Simulation summary

1. cubic yttrium(III) oxide, fluorine–fluorine complex (FO–FO), charge +1, spin 1/2, about C1 symmetry, nucleus: F with 4 Y at 2.29 to 2.42 Å, part of the defect, 2.42 Å from the atom with the most spin: PBEsol on HSE06 geometries (remark: this charge is never the stable one; in a test radical the isotropic part was over 25% off the all-electron value) isotropic ¹⁹F hyperfine coupling a 192 MHz, axial ¹⁹F hyperfine coupling b (A∥ = a + 2b) 22.3 MHz
2. monoclinic ZrO2 (space group P21/c), F on O's site next to interstitial F, charge +1, spin 1/2, on the O site with 3 Zr at a mean 2.09 Å, about C1 symmetry, nucleus: F with 3 Zr at 2.23 to 2.25 Å, 1 F at 2.24 Å and 3 O at 2.44 to 2.54 Å, part of the defect, 3.53 Å from the atom with the most spin: DD-PBE0 on HSE06 geometries isotropic ¹⁹F hyperfine coupling a -2.10 MHz, axial ¹⁹F hyperfine coupling b (A∥ = a + 2b) 2.13 MHz, net spin on the atom (in its Voronoi cell) 0.001 electrons
3. theta-aluminium oxide, fluorine–magnesium complex (FO–MgAl), charge +1, spin 1/2, on the O site with 3 Al at a mean 1.83 Å and the Al site with 6 O at a mean 1.93 Å, about C1 symmetry, nucleus: F with 2 Al at 1.78 to 2.09 Å and 1 Mg at 2.13 Å, part of the defect, 3.11 Å from the atom with the most spin: DD-PBE0 on HSE06 geometries (remark: HSE06, which gave the structure, may spread the hole too far) isotropic ¹⁹F hyperfine coupling a -2.81 MHz, axial ¹⁹F hyperfine coupling b (A∥ = a + 2b) 1.60 MHz, net spin on the atom (in its Voronoi cell) -0.001 electrons
4. 4H-silicon carbide (space group P63mc), fluorine–gallium complex (FC–GaSi), 4H polytype, charge +1, spin 1/2, on the hexagonal site of Si and the quasi-cubic site of C, about C1 symmetry, nucleus: F with 2 Si at 1.87 to 1.88 Å, part of the defect, 2.57 Å from the atom with the most spin: DD-PBE0 on HSE06 geometries (remark: this charge is never the stable one) isotropic ¹⁹F hyperfine coupling a 1683 MHz, axial ¹⁹F hyperfine coupling b (A∥ = a + 2b) 57.9 MHz, net spin on the atom (in its Voronoi cell) 0.118 electrons
5. hafnium dioxide (HfO2) (space group Pca21), fluorine–fluorine complex (FO–FO), charge +1, spin 1/2, on the O site with 3 Hf at a mean 2.10 Å and the O site with 3 Hf at a mean 2.10 Å, about C1 symmetry, nucleus: F with 3 Hf at 2.14 to 2.31 Å, part of the defect, 2.31 Å from the atom with the most spin: r²SCAN on HSE06 geometries (remark: this charge is never the stable one; the electron may be partly the host's own; in a test radical the isotropic part was over 25% off the all-electron value) isotropic ¹⁹F hyperfine coupling a 190 MHz, axial ¹⁹F hyperfine coupling b (A∥ = a + 2b) 34.8 MHz
6. beta-gallia (space group C2/m), fluorine–lithium complex (FO–LiGa), charge +1, spin 1, on the Ga site with 4 O at a mean 1.84 Å and the O site with 3 Ga at a mean 1.91 Å, about Cs symmetry, nucleus: F with 1 Li at 1.88 Å and 2 Ga at 2.04 Å, part of the defect, 3.02 Å from the atom with the most spin: DD-PBE0 on HSE06 geometries isotropic ¹⁹F hyperfine coupling a -0.71 MHz, axial ¹⁹F hyperfine coupling b (A∥ = a + 2b) 3.48 MHz, net spin on the atom (in its Voronoi cell) 0.002 electrons